compound, symmetry, case, functional, remark, result
hexagonal TiP, P63/mmc, geometry optimized at the r²SCAN level, HSE06 hybrid DFT, -, "ρλ along the a axis at constant λ 21.3 ×10⁻¹⁶ Ω m²; (ρ₀λ)_c, constant mean free path 31.0 ×10⁻¹⁶ Ω m²; ratio λ/⟨σ⟩ of mean free path to direction-averaged conductivity (constant λ) 23.8 ×10⁻¹⁶ Ω m²"
cubic Y4RuCd, F-43m, geometry optimized at the r²SCAN level, HSE06 hybrid DFT, -, ρ₀λ figure of merit in the constant-mean-free-path approximation 74.0 ×10⁻¹⁶ Ω m²
orthorhombic YCoSi2, Cmcm, "r2SCAN-relaxed structure, c < a < b", LAK, -, "ρλ along the a axis at constant λ 11.2 ×10⁻¹⁶ Ω m²; ρλ along the b axis at constant λ 34.4 ×10⁻¹⁶ Ω m²; (ρ₀λ)_c, constant mean free path 8.70 ×10⁻¹⁶ Ω m²; ratio λ/⟨σ⟩ of mean free path to direction-averaged conductivity (constant λ) 12.9 ×10⁻¹⁶ Ω m²"
high-temperature LaIr2Si2, -, geometry optimized at the r²SCAN level, r2SCAN meta-GGA, -, "ρλ along the a axis at constant λ 11.5 ×10⁻¹⁶ Ω m²; (ρ₀λ)_c, constant mean free path 36.4 ×10⁻¹⁶ Ω m²; ratio λ/⟨σ⟩ of mean free path to direction-averaged conductivity (constant λ) 14.9 ×10⁻¹⁶ Ω m²"
SrAg2Si2, I4/mmm, -, DFT (PBEsol), not checked against measurements, "ρλ along the a axis at constant λ 16.9 ×10⁻¹⁶ Ω m²; (ρ₀λ)_c, constant mean free path 12.4 ×10⁻¹⁶ Ω m²; orientation-averaged ρ₀λ figure of merit in the constant-mean-free-path approximation 15.1 ×10⁻¹⁶ Ω m²"
BaSn5, P6/mmm, r2SCAN structure, r2SCAN meta-GGA, -, "ρλ along the a axis at constant λ 9.91 ×10⁻¹⁶ Ω m²; (ρ₀λ)_c, constant mean free path 34.1 ×10⁻¹⁶ Ω m²; ratio λ/⟨σ⟩ of mean free path to direction-averaged conductivity (constant λ) 13.0 ×10⁻¹⁶ Ω m²"
K2Au3, Immm, "r2SCAN structure, axes a < b < c", r2SCAN + SOC, -, "ρλ along the a axis at constant λ 22.1 ×10⁻¹⁶ Ω m²; ρλ along the b axis at constant λ 20.8 ×10⁻¹⁶ Ω m²; (ρ₀λ)_c, constant mean free path 64.6 ×10⁻¹⁶ Ω m²; ratio λ/⟨σ⟩ of mean free path to direction-averaged conductivity (constant λ) 27.6 ×10⁻¹⁶ Ω m²"
tetragonal BaGa4, I4/mmm, geometry optimized at the r²SCAN level, r2SCAN + SOC, -, "ρλ along the a axis at constant λ 17.7 ×10⁻¹⁶ Ω m²; (ρ₀λ)_c, constant mean free path 33.6 ×10⁻¹⁶ Ω m²; ratio λ/⟨σ⟩ of mean free path to direction-averaged conductivity (constant λ) 21.0 ×10⁻¹⁶ Ω m²"